WC predicts that the (10-10) surface of Sc2C (P-3m1) (14.2 Å film) has a work function of 2.8 eV.
DFT-PBEsol predicts that an ordered W₀.₇₅Mo₀.₂₅N(010) slab (Pmn2₁) (11.4 Å film) has a work function of 4.4 eV.
MS-B86bl predicts that the (101) surface of Nb2Co2In (P4/mbm) (8.4 Å film) has a work function of 3.7 eV.
DFT-r2SCAN gives a 2D sheet of W₂NbS₅Te (Cm) (1 layer) (remark: doubtful) a work function of 5.3 eV.